| formula | symmetry | method | result |
|---|---|---|---|
| TlAgUTe3 (thallium silver uranium telluride) | Cmcm | r2SCAN+rVV10 | Te 5p partial density of states at the Fermi level per eV per Te atom 0.12 |
| CaPdPtIn5 | Imm2 | r²SCAN | Ca 3d partial density of states at the Fermi level per eV per Ca atom 0.21; Pd 4d partial density of states at the Fermi level per eV per Pd atom 0.15; Pt 5d partial density of states at the Fermi level per eV per Pt atom 0.19; In 5s partial density of states at the Fermi level per eV per In atom 0.051; In 5p partial density of states at the Fermi level per eV per In atom 0.28 |
| intermetallic Nb2Mn3Ru | C2/m | r²SCAN | Nb 4d partial density of states at the Fermi level per eV per Nb atom 1.36; Mn 3d partial density of states at the Fermi level per eV per Mn atom 0.71; Ru 4d partial density of states at the Fermi level per eV per Ru atom 0.59 |
| intermetallic MoNi4Pd3 | I4/mmm | r²SCAN | Mo 4d partial density of states at the Fermi level per eV per Mo atom 1.21; Ni 3d partial density of states at the Fermi level per eV per Ni atom 0.68; Pd 4d partial density of states at the Fermi level per eV per Pd atom 0.51 |
| CaLaFe2Ge4 (calcium lanthanum iron germanide) | P1 | r²SCAN | Ca 3d partial density of states at the Fermi level per eV per Ca atom 0.24; La 5d partial density of states at the Fermi level per eV per La atom 0.41; La 4f partial density of states at the Fermi level per eV per La atom 0.084; Fe 3d partial density of states at the Fermi level per eV per Fe atom 0.83; Ge 4s partial density of states at the Fermi level per eV per Ge atom 0.030; Ge 4p partial density of states at the Fermi level per eV per Ge atom 0.21 |
| YCu2Ge2 | I4/mmm | r²SCAN | Y 4d partial density of states at the Fermi level per eV per Y atom 0.38; Cu 3d partial density of states at the Fermi level per eV per Cu atom 0.080; Ge 4s partial density of states at the Fermi level per eV per Ge atom 0.017; Ge 4p partial density of states at the Fermi level per eV per Ge atom 0.22 |
| LaPdSiN | P4/nmm | r²SCAN | La 5d partial density of states at the Fermi level per eV per La atom 0.46; La 4f partial density of states at the Fermi level per eV per La atom 0.11; Pd 4d partial density of states at the Fermi level per eV per Pd atom 0.40; Si 3p partial density of states at the Fermi level per eV per Si atom 0.38; N 2p partial density of states at the Fermi level per eV per N atom 0.13 |
| intermetallic Ba2MgPtAu | P4/nmm | r²SCAN | Ba 5d partial density of states at the Fermi level per eV per Ba atom 0.86; Pt 5d partial density of states at the Fermi level per eV per Pt atom 0.072; Au 5d partial density of states at the Fermi level per eV per Au atom 0.046 |
| L12 Cu3Ag | Pm-3m | r²SCAN | Cu 3d partial density of states at the Fermi level per eV per Cu atom 0.088; Ag 4d partial density of states at the Fermi level per eV per Ag atom 0.065 |
| intermetallic Mo2Rh2Pt5 | C2/m | r²SCAN | Mo 4d partial density of states at the Fermi level per eV per Mo atom 0.82; Rh 4d partial density of states at the Fermi level per eV per Rh atom 0.94; Pt 5d partial density of states at the Fermi level per eV per Pt atom 0.68 |
| intermetallic YPd4In2Ga | R-3m | r²SCAN | Y 4d partial density of states at the Fermi level per eV per Y atom 0.61; Pd 4d partial density of states at the Fermi level per eV per Pd atom 0.23; In 5s partial density of states at the Fermi level per eV per In atom 0.092; In 5p partial density of states at the Fermi level per eV per In atom 0.43; Ga 4s partial density of states at the Fermi level per eV per Ga atom 0.093; Ga 4p partial density of states at the Fermi level per eV per Ga atom 0.24 |
| intermetallic Ca3Rh2Ga4 | C2/m | r²SCAN | Ca 3d partial density of states at the Fermi level per eV per Ca atom 0.30; Rh 4d partial density of states at the Fermi level per eV per Rh atom 0.47; Ga 4s partial density of states at the Fermi level per eV per Ga atom 0.051; Ga 4p partial density of states at the Fermi level per eV per Ga atom 0.49 |
| Ca2Cu6Ge5 (calcium copper germanide) | I4/mmm | r²SCAN | Ca 3d partial density of states at the Fermi level per eV per Ca atom 0.25; Cu 3d partial density of states at the Fermi level per eV per Cu atom 0.14; Ge 4s partial density of states at the Fermi level per eV per Ge atom 0.037; Ge 4p partial density of states at the Fermi level per eV per Ge atom 0.45 |
| intermetallic Y2Mg6Zr | P6/mmm | r²SCAN | Y 4d partial density of states at the Fermi level per eV per Y atom 1.18; Zr 4d partial density of states at the Fermi level per eV per Zr atom 1.45 |
| La2PdO5 (lanthanum palladium oxide) | I4/m | r²SCAN | La 5d partial density of states at the Fermi level per eV per La atom 0.064; La 4f partial density of states at the Fermi level per eV per La atom 0.020; Pd 4d partial density of states at the Fermi level per eV per Pd atom 1.00; O 2p partial density of states at the Fermi level per eV per O atom 0.29 |
| fluorite-type cobalt disilicide | Fm-3m | r²SCAN | Co 3d partial density of states at the Fermi level per eV per Co atom 0.42; Si 3p partial density of states at the Fermi level per eV per Si atom 0.20 |
| intermetallic YScAg2Sn2 | P3m1 | r²SCAN | Y 4d partial density of states at the Fermi level per eV per Y atom 0.26; Sc 3d partial density of states at the Fermi level per eV per Sc atom 0.35; Ag 4d partial density of states at the Fermi level per eV per Ag atom 0.026; Sn 5s partial density of states at the Fermi level per eV per Sn atom 0.003; Sn 5p partial density of states at the Fermi level per eV per Sn atom 0.072 |
| SrIr3Si2 (strontium iridium silicide) | Imma | r²SCAN | Sr 4d partial density of states at the Fermi level per eV per Sr atom 0.15; Ir 5d partial density of states at the Fermi level per eV per Ir atom 0.32; Si 3p partial density of states at the Fermi level per eV per Si atom 0.18 |
| intermetallic VNi2Pt2 | C2/c | r²SCAN | V 3d partial density of states at the Fermi level per eV per V atom 1.30; Ni 3d partial density of states at the Fermi level per eV per Ni atom 1.04; Pt 5d partial density of states at the Fermi level per eV per Pt atom 0.54 |
| intermetallic Mg3NiPd2Ga3 | P-62m | r²SCAN | Ni 3d partial density of states at the Fermi level per eV per Ni atom 0.40; Pd 4d partial density of states at the Fermi level per eV per Pd atom 0.13; Ga 4s partial density of states at the Fermi level per eV per Ga atom 0.083; Ga 4p partial density of states at the Fermi level per eV per Ga atom 0.44 |
| MnFeOTe | P2_1/m | r²SCAN | Mn 3d partial density of states at the Fermi level per eV per Mn atom 0.083; Fe 3d partial density of states at the Fermi level per eV per Fe atom 0.64; O 2p partial density of states at the Fermi level per eV per O atom 0.056; Te 5s partial density of states at the Fermi level per eV per Te atom 0.002; Te 5p partial density of states at the Fermi level per eV per Te atom 0.20 |
| Sr2Ni5Ge4 | Fmmm | r²SCAN | Sr 4d partial density of states at the Fermi level per eV per Sr atom 0.51; Ni 3d partial density of states at the Fermi level per eV per Ni atom 0.72; Ge 4s partial density of states at the Fermi level per eV per Ge atom 0.046; Ge 4p partial density of states at the Fermi level per eV per Ge atom 0.50 |
| intermetallic Ca3Mg7Pt4 | C2/m | r²SCAN | Ca 3d partial density of states at the Fermi level per eV per Ca atom 0.35; Pt 5d partial density of states at the Fermi level per eV per Pt atom 0.12 |
| intermetallic Ti2Ir2Au | P4/mbm | r²SCAN | Ti 3d partial density of states at the Fermi level per eV per Ti atom 0.76; Ir 5d partial density of states at the Fermi level per eV per Ir atom 0.21; Au 5d partial density of states at the Fermi level per eV per Au atom 0.053 |